First-principles data

Within ωB97X-D3(BJ), the gas-phase oxidative addition Rh(MeCp) + HI → RhH(MeCp)I is found to have a Rh Hirshfeld charge (first reactant) of 0.23 e, a separation between the I and H atoms of the second reactant's reacting bond of 1.61 angstrom, a Mayer bond order (MBO) of the reactive I–H bond in the second reactant of 0.99 and a Hirshfeld partial charge on the I atom of the second reactant of -0.06 e.